Computed values

Formula; Space group; Case; Functional; Remark; Result
a 5-layer stack of WS2 in AbA CaC AbA CaC AcA stacking; -; sites lettered from the bottom, anions in capitals; r²SCAN+rVV10; -; unit-cell parameter frozen at the single-layer value 3.173 angstrom
4H-silicon carbide; -; Mo_i defect, 4H polytype, charge 0, atom: Si with 4 C at 1.78 to 2.02 Å and 1 Mo at 2.20 Å, 2.2 Å from the defect; PBEsol ΔSCF on r²SCAN geometries; "such values missed their lab check; the frozen core may make Si's shifts 10 to 20% too large"; "Si 2p XPS chemical shift vs. the equivalent site in the defect-free crystal 0.05 eV; Si 2p core-level binding energy shift relative to the average over Si sites in the perfect crystal 0.07 eV"
gas-phase reaction AlH(NMe2)2 → Al(NMe2)2 + H; -; -; r²SCAN-D4//PBE0-D3(BJ); not checked against measurements; reaction enthalpy for bond cleavage at 298 K 346.1 kJ/mol
anatase titanium dioxide; #141; N_O defect, charge +2, spin 1/2, about Cs symmetry, nucleus: O with 1 N at 1.37 Å and 2 Ti at 1.96 to 2.09 Å, 1.37 Å from the atom with the most spin; HSE06; this charge is never the stable one; "Fermi contact hyperfine coupling a_iso of ¹⁷O -30.4 MHz; anisotropic part b of the ¹⁷O hyperfine interaction (A∥ = a_iso + 2b) -47.7 MHz; CQ(¹⁷O) -10.0 MHz; asymmetry parameter η 0.13; net spin within the atom's Voronoi cell 0.260 electrons; s-orbital spin population in the atom's PAW sphere 0.005 electrons"
gas-phase reaction BH3(NHMe2) → BH3 + HNMe2; -; -; a collision-limit estimate on ωB97M-V//PBE0-D3(BJ); not checked against measurements; "common logarithm of an upper bound on the high-pressure-limit rate constant in s⁻¹ at 200 °C 1.4; common logarithm of an upper bound on the high-pressure-limit rate constant in s⁻¹ at 300 °C 4.3; common logarithm of an upper bound on the high-pressure-limit rate constant in s⁻¹ at 400 °C 6.3"
gaseous WF2Cl4; -; -; PBE0-D3(BJ); -; "d_W-F (central atom-ligand bond) 1.839 angstrom; d_W-Cl (central atom-ligand bond) 2.277 angstrom; central W atomic charge from intrinsic atomic orbitals 1.72 e; central-atom W charge from Bader charge analysis 2.94 e"
a free-standing (110) film of 6 cation layers cut from tetragonal (P42/nmc) Hf0.5Zr0.5O2; -; indexed on a 3.6 × 3.6 × 5.2 Å cell, Hf and Zr in alternate planes, with 1 HCl taken up on each face per 26 Å² cell; PBEsol on r²SCAN+rVV10 geometries; "not checked against measurements; it may have no barrier to the lower form; sensitive to the arrangement of H; only metastable"; absolute electrostatic potential energy difference between the vacuum regions on either side of the slab 0.01 eV
Pt_5 on clean AlN(10-10); -; adsorption only, no surface reaction; rev-vdW-DF2; "the same calculation in r2SCAN+rVV10 missed its lab check; a larger cell may hold a lower, longer shape"; energy of the heaped or upright form less the flat-lying form 0.21 eV
gas-phase ion-pair formation e⁻ + Ir(thd)(CO)2 → Ir(CO)2⁻ + thd⁺ (rearranged) + e⁻; -; thd: 2,2,6,6-tetramethyl-3,5-heptanedionato; PBE0-D3(BJ)//ωB97X-D3(BJ); not checked against measurements; thermodynamic threshold energy at 0 K 8.71 eV
second transition state in the aqueous oxidation of the Ge-Si bond of Ge(SiH3)(OH)2-SiH3 (a cluster model of SiGe) by H2O2 with H3O⁺; -; "3 further explicit waters, etchant at 1 mol/L, its parts already together, multistep oxidation; at this point: Ge-Si breaks"; B3LYP-D4/C-PCM; -; "Ge–Si distance to the leaving group 2.674 angstrom; magnitude of the imaginary wavenumber 218 cm⁻¹"
surface reaction CH3C(CH2)(CH3)N(a) → CH3C(CH)(CH3)N(a) + H(a) on the Si termination of hexagonal MoSi2(10-11); -; -; harmonic transition-state theory on optB88-vdW//rev-vdW-DF2; the same calculation in rev-vdW-DF2 missed its lab check on barriers; "lg(k_fwd/s⁻¹) at 200 °C 2.5; lg(k_fwd/s⁻¹) at 300 °C 4.3; lg(k_fwd/s⁻¹) at 400 °C 5.7; log10 of the backward rate constant in site⁻¹ s⁻¹ at 300 °C and unit coverages 1.8"
(Dy, Ta) co-doped rutile TiO2 with 1 Dy and 1 Ta on Ti sites in 8 formula units; -; T = 0 K, single domain, strain fixed at the zero-stress geometry, most favorable configuration found, SG Cm, ideal rutile cell axes, a ≤ b; PBEsol; "the same calculation in r2SCAN+rVV10 missed its lab check; the cell is polar, so this may be a frozen ferroelectric's response; undoped rutile TiO2 comes out much too soft"; "b-axis relative permittivity between −1 and +1 MV/cm 128; field-induced polarization at 1 MV/cm along the b axis, for the stiffer field polarity 9.45 μC/cm2; b-axis energy storage density (ESD) at 1 MV/cm in the stiffer sense 4.03 J/cm³; induced polarization ΔP at E = 1 MV/cm in the more polarizable sense of b 13.11 μC/cm2; energy storage density at 1 MV/cm along b, in the softer direction 6.14 J/cm³"
fully strained (unrelaxed in-plane) epitaxial Co layer on Ti(0001); -; -; rev-vdW-DF2; "the same calculation in r2SCAN+rVV10 missed its lab check on wetting; the slab's magnetism may be an artefact"; "energy change per atom on transferring metal from its unstrained bulk to monolayer 1 (negative when it wets) 0.04 eV; layer 2 addition energy per atom, relative to the equilibrium bulk metal 0.73 eV; layer 3 addition energy per atom, relative to the equilibrium bulk metal 0.42 eV; areal energy cost of depositing the first monolayer from the bulk metal (negative if favorable) 0.10 J m⁻²; −E_ads per atom for the first monolayer, relative to free atoms (positive = bound) 5.13 eV; ΔE_bury per atom (first ML beneath one substrate layer) -0.25 eV"
alpha-quartz silica; -; Sn_Si defect, charge -1, spin 1/2, about C1 symmetry, nucleus: Si with 4 O at 1.57 to 1.63 Å, 3.37 Å from the atom with the most spin; HSE06; a lower, rearranged state exists; "net spin within the atom's Voronoi cell 0.003 electrons; s-orbital spin population in the atom's PAW sphere 0.002 electrons; spin-up minus spin-down p occupation in the atom's PAW sphere 0.002 electrons"
step in which adsorbed Al(CH3)2 and adsorbed CuCl react to give adsorbed Al(CH3)2Cl and adsorbed Cu on Al-terminated θ-CuAl2(001); -; -; optB88-vdW//rev-vdW-DF2; "this method puts whole depositions too far uphill; the surface itself rearranges"; surface reaction energy ΔE, each adsorbate in its own cell -0.44 eV
bare Mo(110) slab; -; "C atom (bonded to H and 2 C, and to Mo of the surface; C-C 1.45 Å, C-surface Mo 2.20 Å; one of 3 alike) of intact adsorbed aniline, at a coverage of 0.89/nm²"; r²SCAN+rVV10; -; "bond length d(C-H) 1.09 angstrom; vertical distance above the highest heavy atom of the adsorbate-free surface 2.3 angstrom"
rutile TiO2 with 1 Sc for Ti and 1 F for O in 16 formula units; -; lowest arrangement found, stress-free, space group Cm; PBEsol; not checked against measurements; "wavenumber of the lowest-lying optic mode at the Brillouin-zone centre (48-atom cell, no LO–TO splitting) 31 cm⁻¹; maximum optical phonon frequency at Γ (48-atom cell, LO–TO splitting neglected) 806 cm⁻¹"
isolated neutral Os–Os diatomic system; -; lowest-energy state found, zero impact parameter, as a function of c.m. collision energy; scalar-relativistic r²SCAN; not checked against measurements; "r_min at 300 eV 0.994 angstrom; r_min at 1000 eV 0.768 angstrom; r_min at 3000 eV 0.583 angstrom"
one W atom replacing one Si atom 1.5 Å under the Si-terminated (011) face of IrSi; -; c > a > b cell setting; BEEF-vdW on rescaled rev-vdW-DF2 geometries; "the same calculation in rev-vdW-DF2 missed its lab check on pure metals; a whole plane shifted sideways, so it may depend on the slab's size"; ΔE_sub (W from W(s), Si to Si(s)) 2.21 eV
amorphous InGaZnO4 of low density (5.24 g/cm³); -; "Zn atom (bonded to 3 O; 2.57 Å from the defect) at an O vacancy (charge 0; the missing O was bonded to 2 In and 2 Zn; nearest metals In at 2.1 Å, In at 2.1 Å, Zn at 2.5 Å, Zn at 2.6 Å and Ga at 3.7 Å)"; LAK on r²SCAN geometries; "such values missed their lab check; a learned potential made the glass; includes a lasting rearrangement of the glass"; ⁶⁷Zn quadrupolar coupling constant C_Q 48.0 MHz
a-HfO2 (6.7 OH/nm²); -; "reaction O-H* + Hf(NMe2)4 → O-Hf(NMe2)3* + HNMe2 (Hf(NMe2)4 = tetrakis(dimethylamido)hafnium) at a full inhibitor layer of hexafluoroacetylacetone (enol) (bound by Hhfac + OH* → C5HO2F6* + H2O; 2.5 per nm²), lateral cell area: 1.19 nm²"; optB88-vdW//r²SCAN+rVV10; "not checked against measurements; a surface atom is drawn up, over an unknown barrier; an unconfirmed saddle; one patch of a glass that a learned potential made"; "transition-state energy relative to the separated reactants 1.26 eV; activation barrier relative to the adsorbed state 2.17 eV; transition-state destabilization by the inhibitor (positive if raised), inhibited minus uninhibited surface at their respective best sites 3.27 eV"
Ca-Ti co-doped wurtzite GaN with 12.5% Ca and 12.5% Ti on the cation sites; -; zero stress, one Ga36Ca6Ti6N48 special quasirandom structure (SQS); r²SCAN+rVV10; not checked against measurements; "lattice parameter a 3.273 angstrom; c-axis length 5.218 angstrom"
Si(100)-(2×1), with one H on each dimer atom; -; "band of the rock of CH3 bonded to Al (the 2nd highest in wavenumber of 3 such; 2 modes per cell) at the reacting site after the step Si-H* + AlMe3 → Si-AlMe2* + CH4, 1.2 nm² cell"; PBEsol; the product may have lower forms; harmonic freq. (intensity-weighted avg.) 627 cm⁻¹
polar orthorhombic (Pca21) ZrO2 with In on 6.25% of the cation sites and Nb on 6.25% of the cation sites; -; stress-free, one quasi-random Zr28In2Nb2O64 cell; r²SCAN+rVV10; -; "mean Born effective charge on In atoms 3.71 e; mean Born effective charge on Zr atoms 5.39 e; mean Born effective charge on Nb atoms 6.25 e; mean Born effective charge on O atoms -2.67 e"